clean (111) surface of copper, surface Cu atom (bonded to 9 Cu, and to Ru of the adsorbate; level with the adsorbate-free surface's top heavy atom; one of 2 alike) beside intact adsorbed tricarbonyl(1,3-cyclohexadiene)ruthenium, adsorbed at an areal density of 1.14/nm²; r²SCAN ΔSCF on r²SCAN+rVV10 geometries (remark: its lab check passed, but had no case like this; partly dissociated, with a bond stretched by over 18%; at best metastable, as a reacted form is lower); core-level Cu 2p3/2 binding energy (from the Fermi level, calibrated to one measured line) 932.63 eV; core-level Cu 2p3/2 binding-energy shift (relative to the substrate's own line) -0.17 eV; initial-state part of the Cu 2p3/2 shift (relative to the substrate's own line) -0.20 eV; final-state (screening) part of the Cu 2p3/2 shift (relative to the substrate's own line) 0.03 eV